Calculated properties

Q: What does DFT-r2SCAN give for Ge at the Σ5 (001) twist boundary in body-centred cubic Mo (solute swapped for a Mo atom 0.4 Å from the plane of the boundary, one per 0.99 nm² of boundary area) (remark: this method missed its lab check)?
A: The segregation energy from substitutional solution in bulk molybdenum (negative when the solute is bound) is -0.94 eV.